Calculated properties

r2SCAN run on La3RhGe (Pnma) finished: shortest La–Rh bond length = 2.85 Å, shortest La–Ge bond length = 3.15 Å